Formula; Symmetry; Method; Remark; Energy of mixing from Ta6FeAl2 and Ta6FeGa2 in the P-62m structure [meV/atom]
hexagonal AlFeGaTa6; P-6; SevenNet-l3i5 (machine-learned potential); doubtful: the cell and its end members may not have kept one structure; 0.317